DFT results

orthorhombic Ir1 Si2 Y1 (space group Cmcm) by DFT (r2SCAN) -> density of states at the Fermi level 0.40 per eV per atom
orthorhombic C5 Sc4 (space group Pbam) by DFT (r2SCAN) -> avg. Im ε$_{inter}$ for λ from 800 to 2500 nm 12